DFT results

Q: What does r2SCAN+SOC give for NaScSTe in Cc?
A: The directional harmonic mean hole mass ⟨1/m_h*⟩⁻¹ is 0.766 mₑ.

Task: estimate the r2SCAN+D3(BJ)-ATM result for Br4LiNaSr in Cm (remark: doubtful).
Answer: directional harmonic mean hole mass ⟨1/m_h*⟩⁻¹ 2.884 mₑ

Task: estimate the rSCAN result for CsRbSe in F-43m (remark: doubtful).
Answer: directional harmonic mean hole mass ⟨1/m_h*⟩⁻¹ 2.332 mₑ

Q: What does DFT (LDA) give for CdF6Si in R-3?
A: The directional harmonic mean hole mass ⟨1/m_h*⟩⁻¹ is 2.609 mₑ.

Task: estimate the MN15-L result for O8PVY2 in I-4m2.
Answer: directional harmonic mean hole mass ⟨1/m_h*⟩⁻¹ 4.379 mₑ

Task: estimate the DFT (PBEsol) result for RbNaAuBi in Ama2 (remark: doubtful).
Answer: directional harmonic mean hole mass ⟨1/m_h*⟩⁻¹ 0.373 mₑ

Task: estimate the mBJ result for AsB4PSb2 in Amm2.
Answer: directional harmonic mean hole mass ⟨1/m_h*⟩⁻¹ 0.257 mₑ

Q: What does WC give for Pb2SrS3 in P-3m1?
A: The directional harmonic mean hole mass ⟨1/m_h*⟩⁻¹ is 0.263 mₑ.

Task: estimate the revTPSS result for AlKS2 in I-4m2.
Answer: directional harmonic mean hole mass ⟨1/m_h*⟩⁻¹ 1.126 mₑ

Task: estimate the BEEF-vdW result for Li3AsSe3S in Cm.
Answer: directional harmonic mean hole mass ⟨1/m_h*⟩⁻¹ 1.205 mₑ

Q: What does DFT (PBEsol) give for Au2MgS4 in I41/a (remark: doubtful: two programs disagree under PBEsol)?
A: The directional harmonic mean hole mass ⟨1/m_h*⟩⁻¹ is 0.995 mₑ.

Q: What does TASK give for K2PRb in Fm-3m (remark: doubtful)?
A: The directional harmonic mean hole mass ⟨1/m_h*⟩⁻¹ is 1.611 mₑ.

Q: What does DFT (PBEsol) give for AgBa2Br6K in R3 (remark: doubtful)?
A: The directional harmonic mean hole mass ⟨1/m_h*⟩⁻¹ is 4.331 mₑ.

Task: estimate the DFT (PBEsol) result for LaNbS4 in C2/c (remark: doubtful).
Answer: directional harmonic mean hole mass ⟨1/m_h*⟩⁻¹ 0.395 mₑ

Task: estimate the DFT (PBEsol) result for GaAl4N5 in I4/m.
Answer: directional harmonic mean hole mass ⟨1/m_h*⟩⁻¹ 0.584 mₑ, Hill shear modulus 207.2 GPa, Hill-averaged Young's modulus 490.0 GPa, C11 483.1 GPa and C12 114.9 GPa

Q: What does mBEEF give for FrNa4Br5 in Immm?
A: The directional harmonic mean hole mass ⟨1/m_h*⟩⁻¹ is 2.065 mₑ.

Task: estimate the TASK result for HgMg2S6Zn3 in P3m1.
Answer: directional harmonic mean hole mass ⟨1/m_h*⟩⁻¹ 0.693 mₑ

Q: What does DFT (r2SCAN) give for Na2PdS2 in Immm?
A: The directional harmonic mean hole mass ⟨1/m_h*⟩⁻¹ is 1.199 mₑ.

Task: estimate the DFT (r2SCAN) result for K2Na2SSe in P4mm (remark: doubtful: two programs disagree under PBEsol).
Answer: directional harmonic mean hole mass ⟨1/m_h*⟩⁻¹ 1.837 mₑ

Task: estimate the AM05 result for Al3As2Cd3SbSe3 in Cm.
Answer: directional harmonic mean hole mass ⟨1/m_h*⟩⁻¹ 0.200 mₑ

Task: estimate the SCAN result for ordered GaP0.2As0.8 in I-4m2.
Answer: directional harmonic mean hole mass ⟨1/m_h*⟩⁻¹ 0.114 mₑ

Task: estimate the PBEsol+D3 result for PbSSe2TeZn3 in Cm.
Answer: directional harmonic mean hole mass ⟨1/m_h*⟩⁻¹ 0.620 mₑ

Q: What does DFT (LDA) give for O6Pb2Ti in P-31m?
A: The directional harmonic mean hole mass ⟨1/m_h*⟩⁻¹ is 0.639 mₑ.

Q: What does DFT (PBEsol) give for Ba2F2MgTe2 in P-4m2 (remark: doubtful)?
A: The directional harmonic mean hole mass ⟨1/m_h*⟩⁻¹ is 0.758 mₑ.